Computed values

We ran rev-vdW-DF2 on an In_{Sn} center in romarchite (stannous oxide) (sublattice concentration 1/16) and found that its substitution energy is 0.47 eV.